Calculated properties

Q: What does Boltzmann equation in r2SCAN+rVV10, with Mg's mass set to 40.1 give for magnesium zinc arsenide (MgZn2As2) in P-3m1, no. 164 (temperature: 300, mass of: Mg, mass: 40.1)?
A: The relative coherence contribution to the lattice thermal conductivity at 300 K (BTE, r2SCAN, one element's mass changed) is 9.42 %, the r2SCAN BTE 4ph share of heat-carrying phonon scattering at T = 300 K with mass substitution on one element is 11.1 %, the mean free path above which phonons carry half of the heat at 300 K (Boltzmann transport equation, r²SCAN, altered mass for one element) is 14.9 nm, the κph,a (300 K, r2SCAN BTE, modified mass for one atomic species) is 2.92 W m-1 K-1, the κl,b (300 K, BTE, r2SCAN, mass substitution on one element) is 2.92 W m-1 K-1 and the c-axis lattice thermal conductivity at 300 K from the Boltzmann transport equation in r2SCAN with the atomic mass of one element altered is 2.07 W m-1 K-1.

Q: What does Boltzmann equation in r2SCAN, with Er's mass set to 75 give for erbium stannate pyrochlore (temperature: 300, mass of: Er, mass: 75.0)?
A: The relative coherence contribution to the lattice thermal conductivity at 300 K (BTE, r2SCAN, one element's mass changed) is 14.00 %, the r2SCAN BTE 4ph share of heat-carrying phonon scattering at T = 300 K with mass substitution on one element is 12.0 %, the mean free path above which phonons carry half of the heat at 300 K (Boltzmann transport equation, r²SCAN, altered mass for one element) is 57.0 nm, the κph,a (300 K, r2SCAN BTE, modified mass for one atomic species) is 4.42 W m-1 K-1, the κl,b (300 K, BTE, r2SCAN, mass substitution on one element) is 4.42 W m-1 K-1 and the c-axis lattice thermal conductivity at 300 K from the Boltzmann transport equation in r2SCAN with the atomic mass of one element altered is 4.42 W m-1 K-1.

Task: estimate the Boltzmann equation in r2SCAN, with Ca's mass set to 137.3 result for CaSiTeO6 in P312, no. 149 (temperature: 300, grain: 20, mass of: Ca, mass: 137.3).
Answer: relative coherence contribution to the lattice thermal conductivity at 300 K (BTE, r2SCAN, one element's mass changed) 1.35 %, r2SCAN BTE 4ph share of heat-carrying phonon scattering at T = 300 K with mass substitution on one element 5.5 %, mean free path above which phonons carry half of the heat at 300 K (Boltzmann transport equation, r²SCAN, altered mass for one element) 35.4 nm, κph,a (300 K, r2SCAN BTE, modified mass for one atomic species) 12.45 W m-1 K-1, κl,b (300 K, BTE, r2SCAN, mass substitution on one element) 12.45 W m-1 K-1 and c-axis lattice thermal conductivity at 300 K from the Boltzmann transport equation in r2SCAN with the atomic mass of one element altered 6.21 W m-1 K-1

Q: What does Boltzmann equation in r2SCAN, with S's mass set to 24 give for Ag2CdGeS4 in Pna21 (temperature: 300, mass of: S, mass: 24.0)?
A: The relative coherence contribution to the lattice thermal conductivity at 300 K (BTE, r2SCAN, one element's mass changed) is 32.53 %, the r2SCAN BTE 4ph share of heat-carrying phonon scattering at T = 300 K with mass substitution on one element is 26.3 %, the mean free path above which phonons carry half of the heat at 300 K (Boltzmann transport equation, r²SCAN, altered mass for one element) is 22.2 nm, the κph,a (300 K, r2SCAN BTE, modified mass for one atomic species) is 0.43 W m-1 K-1, the κl,b (300 K, BTE, r2SCAN, mass substitution on one element) is 0.48 W m-1 K-1 and the c-axis lattice thermal conductivity at 300 K from the Boltzmann transport equation in r2SCAN with the atomic mass of one element altered is 0.51 W m-1 K-1.

Task: estimate the Boltzmann equation in r2SCAN, with Na's mass set to 6.9 result for sodium metaplumbate (Na2PbO3) in C2/c, no. 15 (temperature: 300, mass of: Na, mass: 6.9).
Answer: relative coherence contribution to the lattice thermal conductivity at 300 K (BTE, r2SCAN, one element's mass changed) 10.36 %, r2SCAN BTE 4ph share of heat-carrying phonon scattering at T = 300 K with mass substitution on one element 15.1 %, mean free path above which phonons carry half of the heat at 300 K (Boltzmann transport equation, r²SCAN, altered mass for one element) 33.0 nm, κph,a (300 K, r2SCAN BTE, modified mass for one atomic species) 3.07 W m-1 K-1, κl,b (300 K, BTE, r2SCAN, mass substitution on one element) 4.20 W m-1 K-1 and c-axis lattice thermal conductivity at 300 K from the Boltzmann transport equation in r2SCAN with the atomic mass of one element altered 4.40 W m-1 K-1

Task: estimate the Boltzmann equation in r2SCAN, with As's mass set to 209 result for chalcopyrite BeSiAs2 (temperature: 300, mass of: As, mass: 209.0).
Answer: relative coherence contribution to the lattice thermal conductivity at 300 K (BTE, r2SCAN, one element's mass changed) 0.30 %, r2SCAN BTE 4ph share of heat-carrying phonon scattering at T = 300 K with mass substitution on one element 23.6 %, mean free path above which phonons carry half of the heat at 300 K (Boltzmann transport equation, r²SCAN, altered mass for one element) 375.2 nm, κph,a (300 K, r2SCAN BTE, modified mass for one atomic species) 106.49 W m-1 K-1, κl,b (300 K, BTE, r2SCAN, mass substitution on one element) 106.49 W m-1 K-1 and c-axis lattice thermal conductivity at 300 K from the Boltzmann transport equation in r2SCAN with the atomic mass of one element altered 105.98 W m-1 K-1

Q: What does Boltzmann equation in r2SCAN+rVV10, with Hg's mass set to 69.7 give for MgHgS2 in P-4m2 (temperature: 300, mass of: Hg, mass: 69.7)?
A: The relative coherence contribution to the lattice thermal conductivity at 300 K (BTE, r2SCAN, one element's mass changed) is 5.42 %, the r2SCAN BTE 4ph share of heat-carrying phonon scattering at T = 300 K with mass substitution on one element is 35.8 %, the mean free path above which phonons carry half of the heat at 300 K (Boltzmann transport equation, r²SCAN, altered mass for one element) is 9.4 nm, the κph,a (300 K, r2SCAN BTE, modified mass for one atomic species) is 3.21 W m-1 K-1, the κl,b (300 K, BTE, r2SCAN, mass substitution on one element) is 3.21 W m-1 K-1 and the c-axis lattice thermal conductivity at 300 K from the Boltzmann transport equation in r2SCAN with the atomic mass of one element altered is 1.91 W m-1 K-1.

Q: What does Boltzmann equation in r2SCAN, with Mg's mass set to 65.4 give for Mg3MoN4 in Pmn21 (temperature: 300, grain: 20, mass of: Mg, mass: 65.4)?
A: The relative coherence contribution to the lattice thermal conductivity at 300 K (BTE, r2SCAN, one element's mass changed) is 1.00 %, the r2SCAN BTE 4ph share of heat-carrying phonon scattering at T = 300 K with mass substitution on one element is 3.0 %, the mean free path above which phonons carry half of the heat at 300 K (Boltzmann transport equation, r²SCAN, altered mass for one element) is 166.8 nm, the κph,a (300 K, r2SCAN BTE, modified mass for one atomic species) is 32.75 W m-1 K-1, the κl,b (300 K, BTE, r2SCAN, mass substitution on one element) is 28.51 W m-1 K-1 and the c-axis lattice thermal conductivity at 300 K from the Boltzmann transport equation in r2SCAN with the atomic mass of one element altered is 33.74 W m-1 K-1.

Q: What does Boltzmann equation in r2SCAN, with Zn's mass set to 27 give for ZnBeSi2N4 in I-4, no. 82 (temperature: 300, mass of: Zn, mass: 27.0)?
A: The relative coherence contribution to the lattice thermal conductivity at 300 K (BTE, r2SCAN, one element's mass changed) is 0.16 %, the r2SCAN BTE 4ph share of heat-carrying phonon scattering at T = 300 K with mass substitution on one element is 1.9 %, the mean free path above which phonons carry half of the heat at 300 K (Boltzmann transport equation, r²SCAN, altered mass for one element) is 192.0 nm, the κph,a (300 K, r2SCAN BTE, modified mass for one atomic species) is 73.24 W m-1 K-1, the κl,b (300 K, BTE, r2SCAN, mass substitution on one element) is 73.24 W m-1 K-1 and the c-axis lattice thermal conductivity at 300 K from the Boltzmann transport equation in r2SCAN with the atomic mass of one element altered is 90.41 W m-1 K-1.

Q: What does Boltzmann equation in r2SCAN+rVV10, with Cu's mass set to 107.9 give for copper gallium tin sulfide (CuGaSnS4) in I-4, no. 82 (temperature: 300, mass of: Cu, mass: 107.9)?
A: The relative coherence contribution to the lattice thermal conductivity at 300 K (BTE, r2SCAN, one element's mass changed) is 0.84 %, the r2SCAN BTE 4ph share of heat-carrying phonon scattering at T = 300 K with mass substitution on one element is 17.7 %, the mean free path above which phonons carry half of the heat at 300 K (Boltzmann transport equation, r²SCAN, altered mass for one element) is 122.4 nm, the κph,a (300 K, r2SCAN BTE, modified mass for one atomic species) is 6.86 W m-1 K-1, the κl,b (300 K, BTE, r2SCAN, mass substitution on one element) is 6.86 W m-1 K-1 and the c-axis lattice thermal conductivity at 300 K from the Boltzmann transport equation in r2SCAN with the atomic mass of one element altered is 8.01 W m-1 K-1.

Q: What does Boltzmann equation in r2SCAN, with Mg's mass set to 6 give for T2-MgAl2C2 (temperature: 300, grain: 20, mass of: Mg, mass: 6.0)?
A: The relative coherence contribution to the lattice thermal conductivity at 300 K (BTE, r2SCAN, one element's mass changed) is 1.94 %, the r2SCAN BTE 4ph share of heat-carrying phonon scattering at T = 300 K with mass substitution on one element is 5.1 %, the mean free path above which phonons carry half of the heat at 300 K (Boltzmann transport equation, r²SCAN, altered mass for one element) is 35.5 nm, the κph,a (300 K, r2SCAN BTE, modified mass for one atomic species) is 24.70 W m-1 K-1, the κl,b (300 K, BTE, r2SCAN, mass substitution on one element) is 24.70 W m-1 K-1 and the c-axis lattice thermal conductivity at 300 K from the Boltzmann transport equation in r2SCAN with the atomic mass of one element altered is 16.86 W m-1 K-1.

Q: What does Boltzmann equation in r2SCAN, with Sr's mass set to 138.9 give for SrLaMgTaO6 in P21, no. 4 (temperature: 300, mass of: Sr, mass: 138.9)?
A: The relative coherence contribution to the lattice thermal conductivity at 300 K (BTE, r2SCAN, one element's mass changed) is 12.56 %, the r2SCAN BTE 4ph share of heat-carrying phonon scattering at T = 300 K with mass substitution on one element is 5.9 %, the mean free path above which phonons carry half of the heat at 300 K (Boltzmann transport equation, r²SCAN, altered mass for one element) is 69.8 nm, the κph,a (300 K, r2SCAN BTE, modified mass for one atomic species) is 3.78 W m-1 K-1, the κl,b (300 K, BTE, r2SCAN, mass substitution on one element) is 3.52 W m-1 K-1 and the c-axis lattice thermal conductivity at 300 K from the Boltzmann transport equation in r2SCAN with the atomic mass of one element altered is 3.54 W m-1 K-1.

Q: What does Boltzmann equation in r2SCAN, with O's mass set to 175 give for Lu2O2(O2) in C2/m (temperature: 300, mass of: O, mass: 175.0)?
A: The relative coherence contribution to the lattice thermal conductivity at 300 K (BTE, r2SCAN, one element's mass changed) is 1.41 %, the r2SCAN BTE 4ph share of heat-carrying phonon scattering at T = 300 K with mass substitution on one element is 4.4 %, the mean free path above which phonons carry half of the heat at 300 K (Boltzmann transport equation, r²SCAN, altered mass for one element) is 25.6 nm, the κph,a (300 K, r2SCAN BTE, modified mass for one atomic species) is 9.60 W m-1 K-1, the κl,b (300 K, BTE, r2SCAN, mass substitution on one element) is 8.29 W m-1 K-1 and the c-axis lattice thermal conductivity at 300 K from the Boltzmann transport equation in r2SCAN with the atomic mass of one element altered is 9.17 W m-1 K-1.

Task: estimate the Boltzmann equation in r2SCAN, with Sr's mass set to 40.1 result for alpha-strontium metasilicate (temperature: 300, mass of: Sr, mass: 40.1).
Answer: relative coherence contribution to the lattice thermal conductivity at 300 K (BTE, r2SCAN, one element's mass changed) 13.00 %, r2SCAN BTE 4ph share of heat-carrying phonon scattering at T = 300 K with mass substitution on one element 7.0 %, mean free path above which phonons carry half of the heat at 300 K (Boltzmann transport equation, r²SCAN, altered mass for one element) 28.9 nm, κph,a (300 K, r2SCAN BTE, modified mass for one atomic species) 3.14 W m-1 K-1, κl,b (300 K, BTE, r2SCAN, mass substitution on one element) 3.10 W m-1 K-1 and c-axis lattice thermal conductivity at 300 K from the Boltzmann transport equation in r2SCAN with the atomic mass of one element altered 3.95 W m-1 K-1

Task: estimate the Boltzmann equation in r2SCAN, with Sn's mass set to 195.1 result for PtSnO4 in I41md (temperature: 300, mass of: Sn, mass: 195.1).
Answer: relative coherence contribution to the lattice thermal conductivity at 300 K (BTE, r2SCAN, one element's mass changed) 2.06 %, r2SCAN BTE 4ph share of heat-carrying phonon scattering at T = 300 K with mass substitution on one element 15.5 %, mean free path above which phonons carry half of the heat at 300 K (Boltzmann transport equation, r²SCAN, altered mass for one element) 56.5 nm, κph,a (300 K, r2SCAN BTE, modified mass for one atomic species) 15.78 W m-1 K-1, κl,b (300 K, BTE, r2SCAN, mass substitution on one element) 15.78 W m-1 K-1 and c-axis lattice thermal conductivity at 300 K from the Boltzmann transport equation in r2SCAN with the atomic mass of one element altered 22.41 W m-1 K-1

Q: What does Boltzmann equation in r2SCAN, with Ra's mass set to 137.3 give for radium calcium oxide (RaCa2O3) in P-3m1, no. 164 (temperature: 300, mass of: Ra, mass: 137.3)?
A: The relative coherence contribution to the lattice thermal conductivity at 300 K (BTE, r2SCAN, one element's mass changed) is 10.26 %, the r2SCAN BTE 4ph share of heat-carrying phonon scattering at T = 300 K with mass substitution on one element is 10.9 %, the mean free path above which phonons carry half of the heat at 300 K (Boltzmann transport equation, r²SCAN, altered mass for one element) is 7.5 nm, the κph,a (300 K, r2SCAN BTE, modified mass for one atomic species) is 3.30 W m-1 K-1, the κl,b (300 K, BTE, r2SCAN, mass substitution on one element) is 3.30 W m-1 K-1 and the c-axis lattice thermal conductivity at 300 K from the Boltzmann transport equation in r2SCAN with the atomic mass of one element altered is 2.63 W m-1 K-1.

Q: What does Boltzmann equation in r2SCAN, with Si's mass set to 70 give for Zn2GeSiP4 in I-4 (temperature: 300, grain: 20, mass of: Si, mass: 70.0)?
A: The relative coherence contribution to the lattice thermal conductivity at 300 K (BTE, r2SCAN, one element's mass changed) is 0.35 %, the r2SCAN BTE 4ph share of heat-carrying phonon scattering at T = 300 K with mass substitution on one element is 7.8 %, the mean free path above which phonons carry half of the heat at 300 K (Boltzmann transport equation, r²SCAN, altered mass for one element) is 526.8 nm, the κph,a (300 K, r2SCAN BTE, modified mass for one atomic species) is 40.43 W m-1 K-1, the κl,b (300 K, BTE, r2SCAN, mass substitution on one element) is 40.43 W m-1 K-1 and the c-axis lattice thermal conductivity at 300 K from the Boltzmann transport equation in r2SCAN with the atomic mass of one element altered is 39.84 W m-1 K-1.

Task: estimate the Boltzmann equation in r2SCAN+rVV10, with Hg's mass set to 24.3 result for mercury zinc telluride (HgZn2Te3) in Cc, no. 9 (temperature: 300, grain: 20, mass of: Hg, mass: 24.3).
Answer: relative coherence contribution to the lattice thermal conductivity at 300 K (BTE, r2SCAN, one element's mass changed) 3.13 %, r2SCAN BTE 4ph share of heat-carrying phonon scattering at T = 300 K with mass substitution on one element 30.3 %, mean free path above which phonons carry half of the heat at 300 K (Boltzmann transport equation, r²SCAN, altered mass for one element) 166.1 nm, κph,a (300 K, r2SCAN BTE, modified mass for one atomic species) 5.47 W m-1 K-1, κl,b (300 K, BTE, r2SCAN, mass substitution on one element) 4.95 W m-1 K-1 and c-axis lattice thermal conductivity at 300 K from the Boltzmann transport equation in r2SCAN with the atomic mass of one element altered 5.21 W m-1 K-1

Task: estimate the Boltzmann equation in r2SCAN+rVV10, with In's mass set to 69.7 result for InAlSb2 in P-4m2 (temperature: 300, mass of: In, mass: 69.7).
Answer: relative coherence contribution to the lattice thermal conductivity at 300 K (BTE, r2SCAN, one element's mass changed) 0.19 %, r2SCAN BTE 4ph share of heat-carrying phonon scattering at T = 300 K with mass substitution on one element 25.7 %, mean free path above which phonons carry half of the heat at 300 K (Boltzmann transport equation, r²SCAN, altered mass for one element) 471.7 nm, κph,a (300 K, r2SCAN BTE, modified mass for one atomic species) 25.42 W m-1 K-1, κl,b (300 K, BTE, r2SCAN, mass substitution on one element) 25.42 W m-1 K-1 and c-axis lattice thermal conductivity at 300 K from the Boltzmann transport equation in r2SCAN with the atomic mass of one element altered 21.23 W m-1 K-1

Q: What does Boltzmann equation in r2SCAN, with Cd's mass set to 65.4 give for Cu2CdGeSe2S2 in Pmn21, no. 31 (temperature: 300, mass of: Cd, mass: 65.4)?
A: The relative coherence contribution to the lattice thermal conductivity at 300 K (BTE, r2SCAN, one element's mass changed) is 4.05 %, the r2SCAN BTE 4ph share of heat-carrying phonon scattering at T = 300 K with mass substitution on one element is 12.1 %, the mean free path above which phonons carry half of the heat at 300 K (Boltzmann transport equation, r²SCAN, altered mass for one element) is 120.2 nm, the κph,a (300 K, r2SCAN BTE, modified mass for one atomic species) is 3.70 W m-1 K-1, the κl,b (300 K, BTE, r2SCAN, mass substitution on one element) is 2.83 W m-1 K-1 and the c-axis lattice thermal conductivity at 300 K from the Boltzmann transport equation in r2SCAN with the atomic mass of one element altered is 3.69 W m-1 K-1.

Q: What does Boltzmann equation in r2SCAN+rVV10, with In's mass set to 204.4 give for In3AsSe3 in Cm, no. 8 (temperature: 300, mass of: In, mass: 204.4)?
A: The relative coherence contribution to the lattice thermal conductivity at 300 K (BTE, r2SCAN, one element's mass changed) is 2.36 %, the r2SCAN BTE 4ph share of heat-carrying phonon scattering at T = 300 K with mass substitution on one element is 31.0 %, the mean free path above which phonons carry half of the heat at 300 K (Boltzmann transport equation, r²SCAN, altered mass for one element) is 29.2 nm, the κph,a (300 K, r2SCAN BTE, modified mass for one atomic species) is 1.87 W m-1 K-1, the κl,b (300 K, BTE, r2SCAN, mass substitution on one element) is 3.14 W m-1 K-1 and the c-axis lattice thermal conductivity at 300 K from the Boltzmann transport equation in r2SCAN with the atomic mass of one element altered is 1.71 W m-1 K-1.

Q: What does Boltzmann equation in r2SCAN, with Ca's mass set to 87.6 give for Ca6N3I2Br in P-3m1, no. 164 (temperature: 300, grain: 20, mass of: Ca, mass: 87.6)?
A: The relative coherence contribution to the lattice thermal conductivity at 300 K (BTE, r2SCAN, one element's mass changed) is 5.40 %, the r2SCAN BTE 4ph share of heat-carrying phonon scattering at T = 300 K with mass substitution on one element is 9.9 %, the mean free path above which phonons carry half of the heat at 300 K (Boltzmann transport equation, r²SCAN, altered mass for one element) is 11.4 nm, the κph,a (300 K, r2SCAN BTE, modified mass for one atomic species) is 4.46 W m-1 K-1, the κl,b (300 K, BTE, r2SCAN, mass substitution on one element) is 4.46 W m-1 K-1 and the c-axis lattice thermal conductivity at 300 K from the Boltzmann transport equation in r2SCAN with the atomic mass of one element altered is 1.92 W m-1 K-1.

Q: What does Boltzmann equation in r2SCAN, with Ga's mass set to 54.9 give for wolframite-type GaTaO4 in P2/c (temperature: 300, mass of: Ga, mass: 54.9)?
A: The relative coherence contribution to the lattice thermal conductivity at 300 K (BTE, r2SCAN, one element's mass changed) is 4.71 %, the r2SCAN BTE 4ph share of heat-carrying phonon scattering at T = 300 K with mass substitution on one element is 3.5 %, the mean free path above which phonons carry half of the heat at 300 K (Boltzmann transport equation, r²SCAN, altered mass for one element) is 40.4 nm, the κph,a (300 K, r2SCAN BTE, modified mass for one atomic species) is 10.25 W m-1 K-1, the κl,b (300 K, BTE, r2SCAN, mass substitution on one element) is 6.84 W m-1 K-1 and the c-axis lattice thermal conductivity at 300 K from the Boltzmann transport equation in r2SCAN with the atomic mass of one element altered is 11.56 W m-1 K-1.

Q: What does Boltzmann equation in r2SCAN, with In's mass set to 69.7 give for strontium indium phosphide (Sr3In2P4) in C2/c, no. 15 (temperature: 300, mass of: In, mass: 69.7)?
A: The relative coherence contribution to the lattice thermal conductivity at 300 K (BTE, r2SCAN, one element's mass changed) is 18.00 %, the r2SCAN BTE 4ph share of heat-carrying phonon scattering at T = 300 K with mass substitution on one element is 21.3 %, the mean free path above which phonons carry half of the heat at 300 K (Boltzmann transport equation, r²SCAN, altered mass for one element) is 17.4 nm, the κph,a (300 K, r2SCAN BTE, modified mass for one atomic species) is 1.32 W m-1 K-1, the κl,b (300 K, BTE, r2SCAN, mass substitution on one element) is 1.20 W m-1 K-1 and the c-axis lattice thermal conductivity at 300 K from the Boltzmann transport equation in r2SCAN with the atomic mass of one element altered is 1.13 W m-1 K-1.